Computed values

## Rh2NiCs2Se4 (No. 69)
HSE results
calculated band gap: 1.50 eV

## PbAgLu (No. 189)
HSE results
calculated band gap: 0.00 eV